Calculations on Ce3BiO4Cl4 [Pmm2] with r2SCAN+U yield an occupation n_6p per Bi atom of 1.3, a DOS-weighted average of E − E<sub>VBM</sub> over occupied Bi 6p states of -5.33 eV, an occupation n_2p per O atom of 4.8, a DOS-weighted average of E − E<sub>VBM</sub> over occupied O 2p states of -3.96 eV, an occupation n_3p per Cl atom of 5.5 and a DOS-weighted average of E − E<sub>VBM</sub> over occupied Cl 3p states of -4.15 eV.